| Compound | System | Theory | Remark | Result |
|---|---|---|---|---|
| reaction Si(CH3)3(N(C(CH3)(NCH3))(CH3))* → Me-amd* + Si(CH3)3* on Ru(0001) | Me-amd: N,N'-dimethylacetamidinate | harmonic transition-state theory on rev-vdW-DF2 | this method missed its lab check on barriers | 200 °C forward rate constant, log10(k/s⁻¹) 4.9; 300 °C forward rate constant, log10(k/s⁻¹) 6.2; 400 °C forward rate constant, log10(k/s⁻¹) 7.2; log10 of the reverse rate constant in s⁻¹ at 300 °C, per site at unit coverages -3.4; log10 of the reactive sticking coefficient at 300 °C 0.0 |
| the reaction CH3C(C)O* + O* → CH2C(C)O* + OH* on Mo(321) | - | harmonic transition-state theory on RPBE//rev-vdW-DF2 | - | lg(kf/s⁻¹) at 200 °C, site-normalised, unit coverages -1.3; lg(kf/s⁻¹) at 300 °C, site-normalised, unit coverages 1.1; lg(kf/s⁻¹) at 400 °C, site-normalised, unit coverages 2.8; log10 of the reverse rate constant in s⁻¹ at 300 °C, per site at unit coverages 7.3 |
| the reaction Rh(EtCp)* + O* → Rh(cyclo[C(CHCH3)CHCHCHCH])* + OH* on Rh(211) | - | harmonic transition-state theory on rev-vdW-DF2 | this method missed its lab check on barriers | lg(kf/s⁻¹) at 200 °C, site-normalised, unit coverages 2.1; lg(kf/s⁻¹) at 300 °C, site-normalised, unit coverages 4.1; lg(kf/s⁻¹) at 400 °C, site-normalised, unit coverages 5.5; log10 of the reverse rate constant in s⁻¹ at 300 °C, per site at unit coverages 0.1 |
| elementary step cyclo[C(CH2CH3)(O)CHCHCHCH]* → cyclo[C(CH2CH3)(O)CHCCHCH]* + H* on the Ir(211) surface | - | harmonic transition-state theory on rev-vdW-DF2 | this method missed its lab check on barriers | 200 °C forward rate constant, log10(k/s⁻¹) 4.3; 300 °C forward rate constant, log10(k/s⁻¹) 5.8; 400 °C forward rate constant, log10(k/s⁻¹) 6.9; log10 of the reverse rate constant in s⁻¹ at 300 °C, per site at unit coverages 8.0 |
| elementary step Al(C2H5)2* + NiCl2* → Al(C2H5)2Cl* + NiCl* on Al/Ni-terminated NiAl(110) | - | harmonic transition-state theory on rev-vdW-DF2 | this method missed its lab check on barriers; the saddle is only one stage's, and another may be higher; DFT didn't follow the whole path | lg(kf/s⁻¹) at 200 °C, site-normalised, unit coverages 9.1; lg(kf/s⁻¹) at 300 °C, site-normalised, unit coverages 9.5; lg(kf/s⁻¹) at 400 °C, site-normalised, unit coverages 9.9; log10 of the reverse rate constant in s⁻¹ at 300 °C, per site at unit coverages 9.9 |
| loss of one H atom from adsorbed CH3CH(CH3)NCCH2 to the surface, forming CH3C(CH3)NCCH2* and H*, on Si-terminated NiSi2(111) | - | harmonic transition-state theory on rev-vdW-DF2 | this method missed its lab check on barriers | 200 °C forward rate constant, log10(k/s⁻¹) 4.9; 300 °C forward rate constant, log10(k/s⁻¹) 6.3; 400 °C forward rate constant, log10(k/s⁻¹) 7.2; log10 of the reverse rate constant in s⁻¹ at 300 °C, per site at unit coverages 8.7; log10 of the reactive sticking coefficient at 300 °C 0.0 |
| the reaction CH3NH2* → CH3* + NH2* on Cu(111) | - | harmonic transition-state theory on optB88-vdW//rev-vdW-DF2 | the same calculation in rev-vdW-DF2 missed its lab check on barriers | 200 °C forward rate constant, log10(k/s⁻¹) -9.3; 300 °C forward rate constant, log10(k/s⁻¹) -5.3; 400 °C forward rate constant, log10(k/s⁻¹) -2.5; log10 of the reverse rate constant in s⁻¹ at 300 °C, per site at unit coverages 0.3; log10 of the reactive sticking coefficient at 300 °C -14.7 |
| Al(CH3CH(CH2)CH3)2(ad) + TiF4(ad) → Al(CH3CH(CH2)CH3)2F(ad) + TiF3(ad) on γ-TiAl(110) (Al-terminated) | - | harmonic transition-state theory on optB88-vdW//rev-vdW-DF2 | the same calculation in rev-vdW-DF2 missed its lab check on barriers; no saddle was found on the path | lg(kf/s⁻¹) at 200 °C, site-normalised, unit coverages 8.6; lg(kf/s⁻¹) at 300 °C, site-normalised, unit coverages 9.5; lg(kf/s⁻¹) at 400 °C, site-normalised, unit coverages 10.2; log10 of the reverse rate constant in s⁻¹ at 300 °C, per site at unit coverages 13.0 |
| reaction SiN(CH3)2* + H* → HN(CH3)2* + Si* on Ru/Si-terminated CsCl-type RuSi(110) | - | harmonic transition-state theory on rev-vdW-DF2 | this method missed its lab check on barriers; the saddle is only one stage's, and another may be higher; DFT didn't follow the whole path | lg(kf/s⁻¹) at 200 °C, site-normalised, unit coverages -5.3; lg(kf/s⁻¹) at 300 °C, site-normalised, unit coverages -2.2; lg(kf/s⁻¹) at 400 °C, site-normalised, unit coverages -0.1; log10 of the reverse rate constant in s⁻¹ at 300 °C, per site at unit coverages 4.3 |
| the reaction CHNH* → HCN* + H* on N/Ti-terminated TiN(100) | - | harmonic transition-state theory on rev-vdW-DF2 | this method missed its lab check on barriers | 200 °C forward rate constant, log10(k/s⁻¹) -1.6; 300 °C forward rate constant, log10(k/s⁻¹) 1.0; 400 °C forward rate constant, log10(k/s⁻¹) 2.9; log10 of the reverse rate constant in s⁻¹ at 300 °C, per site at unit coverages 7.7 |
| H-transfer step from adsorbed CH3CH2OH to the W(110) surface, CH3CH2OH* → CH2CH2OH* + H* | - | harmonic transition-state theory on rev-vdW-DF2 | this method missed its lab check on barriers | 200 °C forward rate constant, log10(k/s⁻¹) 6.2; 300 °C forward rate constant, log10(k/s⁻¹) 7.2; 400 °C forward rate constant, log10(k/s⁻¹) 7.8; log10 of the reverse rate constant in s⁻¹ at 300 °C, per site at unit coverages 2.1; log10 of the reactive sticking coefficient at 300 °C -1.1 |
| the reaction SiBr3N(CH3)2* → SiBr2N(CH3)2* + Br* on Si-terminated C49-TiSi2(021) (axes a < c < b) | - | harmonic transition-state theory on RPBE//rev-vdW-DF2 | the reactant is unbound in this method, so this means little | 200 °C forward rate constant, log10(k/s⁻¹) 5.1; 300 °C forward rate constant, log10(k/s⁻¹) 6.4; 400 °C forward rate constant, log10(k/s⁻¹) 7.2 |
| SiClF2* → SiF2* + Cl* step on the Si-terminated PtSi(011) slab (axes b < a < c) | - | harmonic transition-state theory on optB88-vdW//rev-vdW-DF2 | the same calculation in rev-vdW-DF2 missed its lab check on barriers | 200 °C forward rate constant, log10(k/s⁻¹) 8.5; 300 °C forward rate constant, log10(k/s⁻¹) 9.2; 400 °C forward rate constant, log10(k/s⁻¹) 9.7; log10 of the reverse rate constant in s⁻¹ at 300 °C, per site at unit coverages 7.0 |
| Al(C2H5)2Cl* fragmentation step giving Al(C2H5)Cl* + C2H5* on an Al3Sc(111) slab with an Al/Sc mixed termination | - | harmonic transition-state theory on optB88-vdW//rev-vdW-DF2 | the same calculation in rev-vdW-DF2 missed its lab check on barriers | 200 °C forward rate constant, log10(k/s⁻¹) 6.3; 300 °C forward rate constant, log10(k/s⁻¹) 7.3; 400 °C forward rate constant, log10(k/s⁻¹) 8.1; log10 of the reverse rate constant in s⁻¹ at 300 °C, per site at unit coverages 7.8; log10 of the reactive sticking coefficient at 300 °C 0.0 |
| the reaction CHCHC* → CHCC* + H* on N-terminated ε-TaN(10-11) | - | harmonic transition-state theory on r2SCAN+rVV10//rev-vdW-DF2 | the same calculation in rev-vdW-DF2 missed its lab check on barriers; a much lower path may exist | 200 °C forward rate constant, log10(k/s⁻¹) -4.6; 300 °C forward rate constant, log10(k/s⁻¹) -1.3; 400 °C forward rate constant, log10(k/s⁻¹) 1.0; log10 of the reverse rate constant in s⁻¹ at 300 °C, per site at unit coverages -5.8 |
| loss of one H atom from adsorbed H2O to the surface, forming OH* and H*, on Si-terminated TaSi2(10-12) | - | harmonic transition-state theory on rev-vdW-DF2 | this method missed its lab check on barriers; the surface itself rearranges | 200 °C forward rate constant, log10(k/s⁻¹) 9.0; 300 °C forward rate constant, log10(k/s⁻¹) 9.4; 400 °C forward rate constant, log10(k/s⁻¹) 9.8; log10 of the reverse rate constant in s⁻¹ at 300 °C, per site at unit coverages 0.7; log10 of the reactive sticking coefficient at 300 °C -2.4 |